{"formula": "MnGeCl6", "sg": "R3", "case": "sheet, 2 layers", "xc": "DFT-LDA", "ionization energy [eV]": 6.1}
{"formula": "trigonal Ga2TeSe", "sg": "P-3m1, No. 164", "case": "sheet, 1L nanosheet", "xc": "PBE+D3(BJ)", "remark": "doubtful", "ionization energy [eV]": 5.4}
{"formula": "molybdenum diselenide", "case": "phosphorus substituting for selenium in a sheet, 1-in-24 replacement", "xc": "HSEsol", "ionization energy [eV]": 5.8}
{"formula": "trigonal GaAlAs2", "sg": "P3m1, No. 156", "case": "(11-20) facet, film thickness 6.1 Å", "xc": "DFT (PBE)", "ionization energy [eV]": 5.4}
{"formula": "wurtzite GaSb", "sg": "P63mc", "case": "(11-20) surface, 8.6 Å film", "observed": "GaSb (F-43m): ionisation energy 4.76 eV", "xc": "DFT (PBEsol)", "ionization energy [eV]": 4.8}
{"formula": "rhombohedral zinc germanium nitride", "sg": "R3m, No. 160", "case": "(11-20) facet, film thickness 9.5 Å", "xc": "PBE+D3", "ionization energy [eV]": 5.2}
{"formula": "2H-gallium phosphide", "case": "(10-10) facet, film thickness 10.1 Å", "observed": "GaP (F-43m): ionisation energy 6.01 eV", "xc": "revPBE", "ionization energy [eV]": 5.3}
{"formula": "BP", "case": "(110) film, about 11 Å thick, with As for the outermost P", "xc": "PBE0@PBE", "ionization energy [eV]": 6.0}